DFT results

Crystal & Space group & System & Theory & Remark & Result \\
\hline
wet-chemical oxidation of the silicon–germanium bond in Si(GeH$_3$)(OH)F–GeH$_3$ (SiGe cluster model) by aqueous peracetic acid & - & 3 extra explicit H2O, [etchant] = 1 M, multistep oxidation pathway & ωB97M-V/C-PCM//B3LYP-D4 & this method missed its lab check; ωB97M-V's barriers for Ge and SiGe are far above those from measured etch rates & Gibbs energy barrier at 25 °C (largest rise from the reactants or any minimum reached first) 70.0 kJ/mol; log10 of the Eyring rate per bond in s⁻¹ (25 °C, 1 mol/L of etchant) 0.5 \\
CH$_3$CH$_2$I(ads) → C$_2$H$_5$(ads) + I(ads) on Ru(0001) with a preadsorbed C$_2$H$_5$ density of 4.9 nm⁻² & - & periodic surface cell of 1.02 square nanometres & r²SCAN+rVV10//rev-vdW-DF2 & the same calculation in rev-vdW-DF2 missed its lab check on clean surfaces' barriers; the layer has a lower arrangement that the search missed; the program warned about an electronic state; the search may have missed a lower arrangement of the layer & activation barrier from the adsorbed reactant 0.28 eV; reverse activation barrier from the separately adsorbed products 2.02 eV; energy of the transition state less that on the clean surface, both relative to the gas 0.76 eV \\
zinc-blende BP & F-43m & Cu on B's site, charge -2, no free-carrier scattering, 1e20 defects/cm³, 300 K, relaxation-time approximation & HSE06 (partly with r²SCAN force constants) + T-matrix and Boltzmann transport & the same calculation in r2SCAN missed its lab check on dopants that give free carriers; from a small supercell, whose images affect the defect strongly & phonon frequency (below which 50% of the heat is carried) 2.9 THz; phonon mean free path (below which 50% of the heat is carried) 610 nm \\
(111) CaF$_2$ & - & ligand transfer F* + Hacac → acac* + HF, which hands acac to a top Ca atom (originally bonded to 7 F), in-plane supercell area: 1.52 nm2 & transition-state theory on RPBE//r²SCAN+rVV10 & r2SCAN+rVV10 missed its lab check on barriers; a lower path may exist; the products lie above the transition state & log10 of the rate of crossing the barrier in s⁻¹ (from the gas at 1 Torr, per free site, 150 °C) -12.1; log10 of the rate of crossing the barrier in s⁻¹ (from the gas at 1 Torr, per free site, 250 °C) -9.8; log10 of the rate of crossing the barrier in s⁻¹ (from the gas at 1 Torr, per free site, 350 °C) -8.3 \\
W(C$_6$H$_6$)$_2$ (g) + 12 HCOOH (g) = W (s) + 24 CO (g) + 18 H$_2$ (g) & - & - & rev-vdW-DF2 & this method missed its lab check, putting depositions too far uphill & electronic reaction energy 27.21 eV; reaction free energy with each gas at 1 bar (200 °C) 2.98 eV; reaction free energy with each gas at 1 bar (300 °C) -1.08 eV; reaction free energy with each gas at 1 bar (400 °C) -5.16 eV \\
Si0.5Ge0.5(100)-(2×1), with one H on each dimer atom & - & surface Si atom (bonded to H, Si and Ge, and to Cl of the adsorbate; 0.1 Å below the adsorbate-free surface's top heavy atom) beside reacted InCl3 (inserted into a surface Ge-Si bond), coverage 0.82 per nm² & PBEsol ΔSCF on r²SCAN+rVV10 geometries & its lab check passed, but had no case like this; one random arrangement of the alloy; other products may be lower & core-level Si 2p3/2 binding energy (from the vacuum level of the adsorbate-free surface, calibrated to one measured line) 105.12 eV; core-level Si 2p3/2 binding-energy shift (relative to the substrate's own line) 1.04 eV \\
NH$_4$⁺-assisted cleavage by F⁻ of the Si–N bond in a Si(CH$_3$)(OH)$_2$-NHSiH$_3$ cluster representing SiCN in water & - & 1 M pre-complexed etchant, +3 explicit H2O, associative route & ωB97M-V/SMD//B3LYP-D4 & this method missed its lab check & electronic energy of the product complex relative to the separated reactants -68.0 kJ/mol \\
amorphous oxide of Ga and Zn in the atomic ratio 1:5 & - & O atom (neighbours Ga at 1.91 Å (which has 5 O), Zn at 1.93 Å (4 O), Zn at 2.05 Å (4 O), Zn at 2.08 Å (4 O); 2.76 Å from the defect) at interstitial H (charge -1; as H on metal; nearest metals Zn at 1.6 Å, Ga at 2.6 Å, Zn at 2.7 Å, Zn at 3.0 Å and Ga at 3.0 Å) & LAK ΔSCF on r²SCAN geometries & not checked against measurements; a learned potential made the glass; usually not the lowest form at this charge; includes a lasting rearrangement of the glass; without the cell's charged background, about 0.2 eV higher per unit of positive charge & core-level O 1s binding-energy shift (relative to its element's mean in the defect-free film) 0.18 eV \\